DFT results

## orthorhombic cobalt diphosphide (space group Pnnm), compare: structure
PBEsol against the same structure results
ΔE (PBEsol) with respect to the trial's reported lower-lying structure: 38 meV atom⁻¹

## orthorhombic SrPtGe (space group Pnma), compare: structure
PBEsol against the same structure results
ΔE (PBEsol) with respect to the trial's reported lower-lying structure: 78 meV atom⁻¹

## orthorhombic ZrGa2 (space group Cmmm), compare: structure
PBEsol against the same structure results
ΔE (PBEsol) with respect to the trial's reported lower-lying structure: 7 meV atom⁻¹

## CsCl-type LuAu, compare: structure
PBEsol against the same structure results
ΔE (PBEsol) with respect to the trial's reported lower-lying structure: 7 meV atom⁻¹

## tetragonal LaIrP (space group I4_1md), compare: structure
PBEsol against the same structure results
ΔE (PBEsol) with respect to the trial's reported lower-lying structure: 27 meV atom⁻¹

## tetragonal lutetium digermanate (space group P4_12_12), compare: structure
PBEsol against the same structure results
ΔE (PBEsol) with respect to the trial's reported lower-lying structure: 42 meV atom⁻¹

## hexagonal CaMg2Bi2 (space group P6_3/mmc), compare: structure
PBEsol against the same structure results
ΔE (PBEsol) with respect to the trial's reported lower-lying structure: 50 meV atom⁻¹